First-principles data

- Y2Ni3TiGe4 (P-4m2): HSE12s density of states N(E) averaged over approximately EF ± 0.4 eV 0.334 states/eV per atom
- WCr5 (P-1, No. 2): DFT-PBEsol density of states N(E) averaged over approximately EF ± 0.4 eV 0.764 states/eV per atom, VRH shear modulus G 126.8 GPa, VRH-averaged elastic modulus E 331.3 GPa, Poisson's ratio (Voigt–Reuss–Hill average) 0.306, polycrystalline longitudinal sound velocity 6.656 km s⁻¹, aggregate shear-wave velocity VS 3.518 km s⁻¹
- Pt3B (P6_322, No. 182), Al substitutional on B, 1 out of 6: DFT-PBEsol density of states N(E) averaged over approximately EF ± 0.4 eV 0.507 states/eV per atom
- Ni2Si3 (P6_3/mmc, No. 194): DFT-r2SCAN density of states N(E) averaged over approximately EF ± 0.4 eV 0.264 states/eV per atom
- U3Fe2PtGa3 (P3, No. 143), Au substitutional on Fe (next to 6 Ga and 3 U), 1 out of 6: DFT-PBEsol (remark: doubtful) density of states N(E) averaged over approximately EF ± 0.4 eV 1.597 states/eV per atom, spin polarisation near the Fermi level 43.43 %, total magnetic moment per cell 10.15 μB, highest spin moment of any atom 1.249 μB
- In8N5P3 (Pm, No. 6), Pb substitutional on In (site 5 of 8), 1 out of 16: MS-B86bl density of states N(E) averaged over approximately EF ± 0.4 eV 0.115 states/eV per atom
- ThSi2-type YSi2, Cd substitutional on Si, 1 out of 20: r2SCAN+D3(BJ)-ATM density of states N(E) averaged over approximately EF ± 0.4 eV 0.388 states/eV per atom
- LuFe4B (P6/mmm, No. 191): r2SCAN-L density of states N(E) averaged over approximately EF ± 0.4 eV 0.623 states/eV per atom, spin polarisation near the Fermi level -27.48 %, highest spin moment of any atom 2.446 μB
- Sc8Si3Te4Se (R-3m), Bi substituting for Sc (next to 3 Si and 3 Te), 1 in 16: DFT-PBEsol density of states N(E) averaged over approximately EF ± 0.4 eV 0.338 states/eV per atom
- ordered Sc4Pt3Sn0.5Ge0.5 (Fmm2, No. 42): DFT-r2SCAN density of states N(E) averaged over approximately EF ± 0.4 eV 0.637 states/eV per atom, energy relative to the composition-weighted average of Sc4Pt3Ge and Sc4Pt3Sn in their Pmm2 forms 5.647 meV per atom
- MgPt5Ga (P4/mmm, No. 123), As substitutional on Ga, 1 out of 4: r2SCAN+SOC density of states N(E) averaged over approximately EF ± 0.4 eV 0.670 states/eV per atom
- Zr4GaC (P4/mcc, No. 124): DFT-HSE06 density of states N(E) averaged over approximately EF ± 0.4 eV 0.681 states/eV per atom
- Ti4AuN3 (P63/mmc), Cl substituting for N (site 1 of 2), 16.7% Cl: DFT-PBEsol density of states N(E) averaged over approximately EF ± 0.4 eV 0.569 states/eV per atom
- LaTa6Sn6 (P6/mmm, No. 191): vdW-DF3-opt2 density of states N(E) averaged over approximately EF ± 0.4 eV 0.394 states/eV per atom
- VCu5Al2 (Pmmm, No. 47): DFT-PBEsol density of states N(E) averaged over approximately EF ± 0.4 eV 0.420 states/eV per atom, highest spin moment of any atom 1.062 μB
- Ta2NbVN4 (Pmm2, No. 25), P substitutional on N (next to 1 Nb, 3 Ta and 2 V), 1 out of 16: DFT-PBEsol density of states N(E) averaged over approximately EF ± 0.4 eV 0.161 states/eV per atom
- Y2TaPt4Ge3 (C222, No. 21): DFT-r2SCAN density of states N(E) averaged over approximately EF ± 0.4 eV 0.530 states/eV per atom
- La2Rh3CuGa4 (P-4m2, No. 115): DFT-HSE06 density of states N(E) averaged over approximately EF ± 0.4 eV 0.562 states/eV per atom
- ordered Ba0.75Sr0.25 (Cmcm, No. 63), neutral Ba vacancy (next to 8 Ba), 32 atoms per supercell: DFT-PBEsol density of states N(E) averaged over approximately EF ± 0.4 eV 1.501 states/eV per atom
- Y2CuZnAs2O2 (P-4m2, No. 115): DFT-HSE06 density of states N(E) averaged over approximately EF ± 0.4 eV 0.147 states/eV per atom
- Au2Cu (P-62m): DFT-r2SCAN density of states N(E) averaged over approximately EF ± 0.4 eV 0.289 states/eV per atom
- NbSn2PtTe8 (P2/m, No. 10): SCAN+rVV10 density of states N(E) averaged over approximately EF ± 0.4 eV 0.535 states/eV per atom
- WAl5 (P-1), neutral W-on-Al antisite (next to 9 Al and 3 W), 36-atom cell: DFT-HSE06 density of states N(E) averaged over approximately EF ± 0.4 eV 0.207 states/eV per atom
- Ba3ScTi2O9 (P-3m1, No. 164), neutral N interstitial, 30 atoms per supercell: DFT (LDA) density of states N(E) averaged over approximately EF ± 0.4 eV 0.032 states/eV per atom, total magnetic moment per cell 1 μB, highest spin moment of any atom 0.393 μB
- WPt2Ni2 (C2/m): DFT (LDA) density of states N(E) averaged over approximately EF ± 0.4 eV 0.899 states/eV per atom
- 2H-NbS2 (P63/mmc), Si substituting for S, 1 in 16: r2SCAN+rVV10 density of states N(E) averaged over approximately EF ± 0.4 eV 0.443 states/eV per atom
- In4Al4N2As5P (Cm, No. 8): AM05 density of states N(E) averaged over approximately EF ± 0.4 eV 0.157 states/eV per atom
- Lu2Au2In (P4/mbm), Zn substituting for Au, 1 in 12: r2SCAN+rVV10 density of states N(E) averaged over approximately EF ± 0.4 eV 0.496 states/eV per atom
- MgYCu (P-62m, No. 189): DFT-r2SCAN density of states N(E) averaged over approximately EF ± 0.4 eV 0.796 states/eV per atom, VRH shear modulus G 22.82 GPa, VRH-averaged elastic modulus E 61.11 GPa, elastic constant C11 88.65 GPa, elastic constant C12 43.50 GPa, elastic constant C13 57.30 GPa
- Pd2CuAs (Fm-3m, No. 225), neutral antisite Pd on the As sublattice, 32 atoms per supercell: HISS density of states N(E) averaged over approximately EF ± 0.4 eV 0.332 states/eV per atom
- L12 Pt3Sn (Pm-3m), Si substituting for Sn, 1 in 8: DFT-r2SCAN density of states N(E) averaged over approximately EF ± 0.4 eV 0.331 states/eV per atom
- La2Pd2Cu (Immm, No. 71), neutral Cu vacancy, 40 atoms per supercell: DFT-r2SCAN density of states N(E) averaged over approximately EF ± 0.4 eV 0.734 states/eV per atom